First-principles data

Task: estimate the HSE06 on r2SCAN geometries result for an O atom (bonded to 2 In and 1 Ga; 2.92 Å from the defect) at an O vacancy holding one H (charge -1; as H on metal; the missing O was bonded to 2 In and 1 Ga; nearest metals Ga at 1.9 Å, In at 2.0 Å, In at 2.2 Å, Zn at 3.3 Å and Zn at 3.4 Å) in amorphous InGaZnO4 of low density (4.75 g/cm³) (remark: such values missed their lab check; a learned potential made the glass; the structure isn't a minimum in HSE06; metals trap two of the electrons, and in HSE06 such forms are almost never as stable as charge +1).
Answer: quadrupole coupling C_Q of ¹⁷O 5.10 MHz